{"compound": "Ta-Co compound Ta2Co", "space_group": "I4/mcm", "system": "r2SCAN structure", "method": "r2SCAN + SOC + Boltzmann transport with a constant mean free path", "remark": "the same calculation in r2SCAN missed its lab check", "apparent carrier density from the size of the mean Hall coefficient at 295 K [×10²² cm⁻³]": 8.05, "Hall mobility at 295 K per nm of mean free path [cm²/(V s)]": 0.581}